- zinc-blende ZnTe, (110) facet, 17.5-Å-thick slab: PBE+D3 electron affinity (EA) 3.59 eV; vs lab value: ZnTe (F-43m): electron affinity = 3.5 eV (300 K)
- HfTiV2O8 [Immm]: LDA electronic DOS in a window of about ±0.4 eV centered on the Fermi energy 0.459 states/eV per atom, spin polarization near EF 87.18 %, maximum site-projected spin moment 0.910 μB
- TiWCP [R3m]: LDA electronic DOS in a window of about ±0.4 eV centered on the Fermi energy 0.495 states/eV per atom
- NbW2MoSi8 [P2/m], Vac_Si^{×} (next to 2 Nb, 5 Si and 3 W), 24-atom supercell, referenced to the pure elements: LDA formation energy E_f 3.32 eV
- B2O3 [R-3c], freestanding sheet, 4L: r2SCAN+rVV10 cleavage energy Ecl 0.35 J m⁻²
- MgCdGe2O6 [R3]: RPBE E_form -1.59 eV per atom
- PtNi3Al4 [C2/m], Pb_Pt, on 1 of 4 sublattice sites: PBE (remark: doubtful: it includes the strain energy of another functional's geometry) substitutional energy 4.76 eV
- RbAgF3 [Pm-3m], Vac_Rb^{×}, 35-atom supercell, referenced to the pure elements: r2SCAN formation energy E_f 5.12 eV
- MgHf2O5 [Cmcm], (001) facet, 5.2-Å-thick slab: rSCAN (remark: doubtful: it includes the strain energy of another functional's geometry) γ_surf 2.00 J m⁻²
- rhombohedral KNbO3, W_Nb, 25% W substitution: AM05 (remark: doubtful) net spin magnetic moment per cell 0.247 μB, maximum site-projected spin moment 0.073 μB
- PbCdI4 [P2/m]: LDA (VWN) (remark: doubtful) hole conductivity effective mass (directional harmonic mean) 1.062 m₀
- Y2ScAlO6 [P-6m2], (11-20) facet, 3.5-Å-thick slab: PBEsol mean distance to the closest neighbouring atom 1.946 Å, separation of the film's two opposite outermost atomic planes 2.284 Å, shortest interatomic distance 1.777 Å
- ZnSiS3 [R3m], freestanding sheet, 3L: PBE+D3(BJ) cleavage energy Ecl 0.46 J m⁻²
- Sc2TiSiO7 [Cm], (010) facet, 8.6-Å-thick slab: LDA electron affinity (EA) 2.77 eV
- GaAl5As6 [Pmm2]: HSE06@PBE calculated maximum gap around the Fermi energy 2.079 eV, calculated electronic gap between occupied and empty levels 2.079 eV
- ordered In0.5Ga0.5N [P3m1]: PBEsol lattice constant a 3.354 Å, unit-cell edge length c 5.501 Å
- TaNb2N3 [R32]: HSE06 (remark: doubtful: the step to a band edge, which was taken from another method's bands, may not hold here) calculated Eg 0.00 eV
- TiMoSi4 [P2/c], Vac_Mo^{×}, simulation box of 24 atoms: LAK electronic DOS in a window of about ±0.4 eV centered on the Fermi energy 0.323 states/eV per atom
- HfZr2TiSi4 [Pm], Nb_Ti, on 1 of 4 sublattice sites: MACE-MPA-0 (machine-learned potential) substitutional energy 0.23 eV
- ordered Mg0.5Zn0.5O [P3m1], Ga_Zn (site 2 of 3), on 1 of 9 sublattice sites: PBE lattice constant a 3.304 Å, unit-cell edge length c 15.69 Å, average distance from the dopant site to its 4 nearest neighbors 1.919 Å, relative variation of the volume per atom 0.672 %
- CaZnF4 [I4_1/a]: PBE calculated minimum vertical band gap 5.103 eV
- WMo2Ni2 [C2/m], (100) facet, 4.0-Å-thick slab: PBE mean distance to the closest neighbouring atom 2.563 Å, separation of the film's two opposite outermost atomic planes 2.314 Å, shortest interatomic distance 2.555 Å
- HfTiGe2O8 [Immm]: HSE06 (remark: doubtful: it includes the strain energy of another functional's geometry) excess enthalpy over a mechanical mixture of Cmmm HfGeO4 and Cmmm TiGeO4 5.576 meV per atom
- 3C-SiC, B_C, on 1 of 16 sublattice sites: PBEsol (remark: doubtful) substitutional energy 2.14 eV